First-principles data

Q: What does LDA give for Zn5SSe4 (I-4m2)?
A: The electron effective mass is 0.10 electron masses.

Task: estimate the PBEsol result for ScGeNO₂ (Imma).
Answer: electron effective mass 0.93 electron masses

Task: estimate the r2SCAN result for YScN₂ (Cmmm).
Answer: electron effective mass 0.22 electron masses

Q: What does r²SCAN+rVV10 give for InGa2Te2Se (Cm)?
A: The electron effective mass is 0.21 electron masses.

Task: estimate the LDA result for KGeH₃ (P2₁/m).
Answer: electron effective mass 0.67 electron masses

Q: What does r2SCAN give for InGa₂Al₂Sb₅ (I-4m2)?
A: The electron effective mass is 0.06 electron masses.

Q: What does rMGGAC give for Na₂H₂SSe (Pm) (remark: doubtful)?
A: The electron effective mass is 0.68 electron masses.

Task: estimate the LDA result for KNbO2 (R3m) (remark: doubtful).
Answer: electron effective mass 0.67 electron masses

Task: estimate the PBEsol result for CaMg2S3 (Immm).
Answer: electron effective mass 0.44 electron masses

Task: estimate the MGGAC result for Ba₃HfTi₂O₉ (P-3m1).
Answer: electron effective mass 0.71 electron masses

Task: estimate the SCAN result for Cs₂SCl₆ (Fm-3m).
Answer: electron effective mass 0.68 electron masses

Q: What does HSE06 give for Sn4TeSeS6 (R3m)?
A: The electron effective mass is 0.38 electron masses.

Q: What does PBEsol give for Rb₂I₂BrCl₃ (R3m)?
A: The electron effective mass is 0.96 electron masses.

Q: What does r²SCAN+D3(BJ) give for TiAs2O6H2 (P-3)?
A: The electron effective mass is 1.66 electron masses.

Task: estimate the AM05 result for Ca₂HfSnO₆ (C2/m).
Answer: electron effective mass 0.50 electron masses

Q: What does r2SCAN give for Mg₃Zn₅S₇Se (P3m1)?
A: The electron effective mass is 0.22 electron masses.

Q: What does r²SCAN+rVV10 give for Zn4SiGeO8 (F-43m)?
A: The electron effective mass is 0.29 electron masses.

Task: estimate the r2SCAN result for LiAgPbSnS₂Se₂ (P1) (remark: doubtful).
Answer: electron effective mass 0.58 electron masses

Q: What does LDA give for Sc₃BiSeTe₅ (Cm) (remark: doubtful)?
A: The electron effective mass is 0.64 electron masses.

Task: estimate the r2SCAN result for CaZn₃O₄ (Amm2).
Answer: electron effective mass 0.26 electron masses

Task: estimate the HSE06 result for AgCdIrH₆ (F-43m).
Answer: electron effective mass 0.58 electron masses

Task: estimate the r2SCAN result for HgZn5S6 (C222).
Answer: electron effective mass 0.18 electron masses

Task: estimate the vdW-DF2 result for Li₃AuCl₄ (R3m).
Answer: electron effective mass 0.79 electron masses

Task: estimate the PBEsol result for BaSr₂O₃ (Immm).
Answer: electron effective mass 0.59 electron masses